crystal, space group, case, method, remark, result
ordered TaS₀.₇₅Se₁.₂₅, Pm, +1% biaxial strain parallel to (001), optB88-vdW, doubtful, electronic DOS in a window of about ±0.4 eV centered on the Fermi energy 0.629 states/eV per atom
InGa₂N₃, Imm2, -, DFT-PBE, -, direction-averaged hole mass mh (harmonic mean) 0.199 mₑ
Na4H3F, Pm-3m, +1% uniaxial strain along [110], DFT-PBEsol, doubtful, direction-averaged hole mass mh (harmonic mean) 1.398 mₑ
Pt2Bi3, P63/mmc, -, PET-OMat-S (machine-learned potential), -, min. optical phonon freq. at Γ (imag. as negative) 29.64 1/cm